First-principles data

[MACE-MPA-0+D3(BJ) (machine-learned potential)] Zn4Se3Te (Pmm2), H_i×, 32-atom supercell, elemental reference states: formation energy = 0.91 eV
[PET-OMat-S (machine-learned potential)] tantalum iron boride TaFeB4 (P6/mmm), Fe_Ta×, 24-atom supercell, elemental reference states: formation energy = 2.44 eV
[vdW-DF-cx] rubidium silver antimonide Rb5AgSb2 (R-3m), Rb_Ag×, 32-atom supercell, elemental reference states (remark: doubtful: it includes the strain energy of another functional's geometry): formation energy = 0.78 eV
[HSE06+D3(BJ)] Pt4S2Se5Te (P3m1), V_Pt× (site 3 of 4), 36-atom supercell, elemental reference states (remark: doubtful: it includes the strain energy of another functional's geometry): formation energy = 4.60 eV
[r2SCAN+rVV10] cesium iron oxide Cs4FeO3 (P-1), V_O× (7-fold site), 32-atom supercell, elemental reference states (remark: doubtful: it includes the strain energy of another functional's geometry): formation energy = 5.05 eV
[r²SCAN] Cs2PdTeO6 (P-3m1), V_Cs×, 30-atom supercell, elemental reference states: formation energy = 5.76 eV
[r²SCAN] indium aluminum antimonide In4Al3Sb7 (Cm), V_Al× (site 3 of 3), 42-atom supercell, elemental reference states (remark: doubtful): formation energy = 2.68 eV
[MACE-MPA-0 (machine-learned potential)] barium gold indium oxide Ba2AuInO4 (P4/mmm), V_Ba×, 32-atom supercell, elemental reference states: formation energy = 5.69 eV
[PBEsol+D3(BJ)] cadmium mercury zinc telluride Cd3Hg2ZnTe6 (Pm), Te_i×, 24-atom supercell, elemental reference states (remark: doubtful: it includes the strain energy of another functional's geometry): formation energy = 0.94 eV
[r²SCAN] Sr3MgP (Pm-3m), neutral Sr vacancy, 40-atom cell, from the pure elements: formation energy = 2.25 eV
[PBEsol] lithium lanthanum iron oxide LiLa2FeO6 (R-3), Fe_Li×, 40-atom supercell, elemental reference states (remark: not the ground state): formation energy = 0.65 eV
[PBEsol] hafnium indium nitride Hf4InN3 (P63/mmc), In_Hf× (6-fold site), 48-atom supercell, elemental reference states: formation energy = 5.53 eV
[WC] vanadium tungsten nitride V2W3N5 (P-6m2), neutral vanadium-on-tungsten antisite (site 2 of 2), 40-atom supercell, elemental reference states (remark: doubtful: it includes the strain energy of another functional's geometry): formation energy = -2.59 eV
[PBEsol] Pt2CuZn intermetallic (P4/mmm), Zn_Pt×, 32-atom supercell, elemental reference states: formation energy = -0.19 eV
[LDA] zirconium palladium antimonide ZrPdSb (Pnma), Pd_Zr×, 24-atom supercell, elemental reference states (remark: doubtful: it includes the strain energy of another functional's geometry): formation energy = 1.51 eV
[r²SCAN] Ge2Si (C2), V_Ge× (site 4 of 4), Si-rich environment, 24 atoms per supercell: formation energy = 3.02 eV